Simulation summary

The (11-24) surface of TmScIn [No. 194] was studied in r2SCAN, where its work function equals 3.67 eV.

Within a photodiode's simulation (drift-diffusion, with HSE06's gap and AMSET on r2SCAN's bands), NaInP2Se6 [No. 43] (wavelength: 213, thickness: 1000, diameter: 30, bias: 2, gap: HSE06, bands: semilocal) is found to have a photodiode bandwidth of 1.79 GHz, a quantum efficiency at 213 nm of 100 %, a bandwidth-efficiency product of 1.79 GHz and a saturation current density of 121.6 A/cm².

Within r2SCAN, from the optical spectrum, Sc4Bi3Se [Cmmm] is found to have a plasma energy of the free electrons of 3.21 eV.

Within r2SCAN, Ni8AlSi2 [Immm] is found to have a formation energy of -0.42 eV per atom.

Within Boltzmann equation in r2SCAN, CsLaS2 [No. 166] is found to have a share of the lattice thermal conductivity that is tunnelling between modes at 300 K by the Boltzmann equation in r2SCAN of 1.98 %, a ratio of the best direction's lattice thermal conductivity to the worst's at 300 K by the Boltzmann equation in r2SCAN of 1.55, a lattice thermal conductivity in its worst direction at 300 K by the Boltzmann equation in r2SCAN of 2.04 W/(m K), a mean width of the phonons, as a share of their frequency, in r2SCAN at 300 K of 1.8 % and a mean lattice thermal conductivity in r2SCAN at 300 K of 2.79 W/(m K).

Within r2SCAN, the (100) surface of B20 MnSi [No. 198] is found to have a surface energy of 1.86 J/m².

beta-FeB [No. 62] was studied in r2SCAN+DMFT at 600 K with a fixed double counting, paramagnetic, with an assumed rate for phonons, where its Seebeck coefficient at 600 K by DMFT equals 22.9 μV/K.

Within AMSET (on r2SCAN's bands), ZnCN2 [No. 122] is found to have a mobility of electrons in the photodiode of 17.4 cm²/(V s) and a mobility of holes in the photodiode of 6.0 cm²/(V s).

SmCuSb2 [P4/nmm] (gap: HSE06, wavelength: 365, period: 100, width: 30, height: 150) was studied in PBEsol, with independent particles, where its film's refractive index n at 365 nm equals 2.38 and its film's extinction coefficient k at 365 nm equals 3.17.

The (013) surface of Sc2SbS [Pnma] was studied in r2SCAN, where its surface energy equals 0.94 J/m².

Within HSE06, PbGeS2 [Pmc21] is found to have a calculated band gap of 1.52 eV.

Ca2TaMoO6 [P21/m] was studied in r2SCAN, where its volume equals 12.2 Å³ per atom.

KBS2 [No. 167] was studied in r2SCAN, where its magnetic moment equals 0.00 μB per atom.

chalcopyrite CuBSe2 [I-42d] was studied in r2SCANh, of the electrons alone, at long wavelengths, where its birefringence equals 0.032 and its refractive index equals 2.838.

Within r2SCAN, Mn5GeSi2 [No. 38] is found to have a mean ε2 of the transitions between bands from 800 to 2500 nm of 29.1, a mean absorption of a small sphere in water from 700 to 1350 nm of 5.0 μm² per μm³ and a mean absorption of a small sphere in water from 400 to 700 nm of 16.1 μm² per μm³.

Zn2Sn2AsP3 [C2] was studied in strained cells' levels (r2SCAN, without spin-orbit coupling), where its electrons' deformation potential equals 6.6 eV.

As5Se8 [F-43m] was studied in r2SCAN+rVV10, where its density equals 4.99 g/cm³, its energy above competing phases equals 92 meV/atom, its cohesive energy equals 2.88 eV/atom and its states at Fermi level equals 0.28 per eV per atom.

Within r2SCAN, for the best-conducting or the mean polarisation, Lu4B3C4 [C2/m] (remark: above a zero of ε1 at 1.69 eV that is too damped to count) is found to have an energy of the lowest plasmon for the best-conducting or the mean polarisation of 18.86 eV.

Within r2SCAN, from the optical spectrum, MnNi6Ge [No. 225] is found to have a plasma energy of the free electrons of 4.02 eV.

In the lab, PbO2 (Pbcn) shows a bulk modulus of 141 GPa (II). Within r2SCAN, α-PbO2 is found to have a bulk modulus of 125 GPa.

Within r2SCAN, Ho3Pt4 [R-3] is found to have a bulk modulus of 128 GPa.

GaVO4 [Cmcm] (wavelength: 193) was studied in HSE06, where its refractive index at 193 nm on HSE06's bands equals 2.46 and its birefringence at 193 nm on HSE06's bands equals 0.159.

Within r2SCAN, AuGe4 [No. 68] is found to have a calculated band gap of 0.00 eV.

Ti3VC2Sb2 [P3m1] was studied in r2SCAN, where its magnetic moment equals 0.00 μB per atom.

Within r2SCAN with the gap of HSE06, with independent particles, MgMoF6 [No. 148] is found to have a film's extinction coefficient k at 248 nm of 0.00 and a film's refractive index n at 248 nm of 1.61.

LaRhAuGe2 [P4/nmm] (no spin) was studied in r2SCAN, where its formation energy equals -0.83 eV per atom.

Hf3NbC2N2 [No. 166] was studied in r2SCAN, where its phonon-limited resistivity at 300 K along the best direction in r2SCAN equals 20.08 μΩ cm, its ratio of the highest to the lowest resistivity by direction in r2SCAN equals 1.51, its phonon-limited resistivity at 77 K by Ziman's formula in r2SCAN equals 2.66 μΩ cm, its rise of the phonon-limited resistivity with temperature at 300 K in r2SCAN equals 0.424 % per K, its Drude lifetime of the electrons at 300 K in r2SCAN equals 5.5 fs and its plasma energy in r2SCAN equals 6.27 eV.

Within strained cells' levels (r2SCAN, without spin-orbit coupling), LiGe3SbTe5 [No. 160] (temperature: 600, bands: hse06, carriers: holes, doping: 19) is found to have a holes' deformation potential of 4.0 eV.

The (110) surface of HfTe4 [P4/mcc] was studied in r2SCAN+rVV10, where its work function equals 4.55 eV.

Y2O2(CN2) [No. 164] was studied in the Bethe-Salpeter equation for an X-ray absorption spectrum (on r2SCAN's bands), where its cross-section at the first peak of the C K edge by the Bethe-Salpeter equation equals 14.2 Mb.

Within r2SCAN, Sr3Pt4Cd7 [Immm] is found to have a magnetic moment of 0.00 μB per atom.

Within r2SCAN, Be2PbSiAs4 [I-4] is found to have a volume of 21.1 Å³ per atom.